| compound | space group | case | method | remark | result |
|---|---|---|---|---|---|
| beta-Ga2O3 | C2/m | P on O's site, on the O site with 3 Ga neighbours at a mean 1.91 Å, net spin 0 μB at charge +1 and 1 μB at charge 0, in a metastable form at charge +1 | DD-r2SCAN | a lower electronic state was found; one charge is never the lowest (negative U); one vibration describes it poorly; from an extrapolated curve; such barriers missed their lab check, and real ones can be far lower | classical capture barrier from the configuration-coordinate curves (electron capture at charge +1) 0.17 eV; Marcus capture barrier (electron capture at charge +1) 0.05 eV |
| monoclinic HfO₂ | P2₁/c | Hf-site W adjacent to Hf-site Si, overall spin moment 1 μB when the defect charge is +1, 2 μB when it is 0, metastable arrangement when it is +1 | HSE06 | the carrier changes its orbital on the way; the host also self-traps holes; from an extrapolated curve; such barriers missed their lab check, and real ones can be far lower | classical capture barrier from the configuration-coordinate curves (hole capture at charge 0) 1.59 eV |